DFT results

Q: What does TM give for a neutral Pb-on-Se antisite (Pb(Se)) (site 3 of 3) in Pb5SSe3Te (Cm, monoclinic) (30-atom host supercell) (remark: doubtful: the moment doesn't fit the electron count, so bands are partly filled on this k-mesh)?
A: The total spin moment m_s of the cell is 1.757 μ_B and the maximum local spin moment is 0.319 μ_B.

Q: What does r²SCAN+D3(BJ)-ATM give for a neutral Se vacancy (site 8 of 8) in ZrTiSn2Se8 (P3m1) (48-atom cell) (remark: doubtful: the moment doesn't fit the electron count, so bands are partly filled on this k-mesh)?
A: The total spin moment m_s of the cell is 1.373 μ_B and the maximum local spin moment is 0.198 μ_B.

Task: estimate the DD-r²SCANH result for a Sb-for-Si substitution (Sb(Si)) in ZnAg2SiTe4 (I-4, tetragonal) (20% Sb substitution).
Answer: total spin moment m_s of the cell 1 μ_B and maximum local spin moment 0.125 μ_B

Q: What does r²SCAN+D3(BJ) give for a Sb-for-Sn substitution (Sb(Sn)) (site 4 of 5) in ordered SnS0.8Se1.2 (P3m1, trigonal) (1-in-15 replacement) (remark: doubtful)?
A: The total spin moment m_s of the cell is 0.125 μ_B and the maximum local spin moment is 0.019 μ_B.